DFT results

Calculations on Pb4CdS4Se (space group R3m, no. 160) with hybrid DFT (HSE06) yield a V/N of 26 Å3/atom.